Calculated properties

BaIr2Sn2 (Cmme), Ni_Ir center (4-fold site), 1/12 substitution
functional: GGA-PBEsol
density of states N(E) averaged over approximately EF ± 0.4 eV: 0.639 states/eV per atom

MgCrP2O7 (C2), neutral O vacancy (site 4 of 4), 33-atom cell
functional: WC
net spin magnetization integrated over the cell: 12 Bohr magnetons
largest atomic spin magnetic moment: 3.737 Bohr magnetons

Mg2Zr6Co3Ru5 (Pm)
functional: r2SCAN meta-GGA
E_form: -0.46 eV atom⁻¹

CaPtAl2 (R3m)
functional: r2SCAN meta-GGA
cell length a: 4.329 Å
c: 15.86 Å
ρ: 5.597 g/cc
average nearest-neighbor distance: 2.647 Å
closest atom–atom distance: 2.517 Å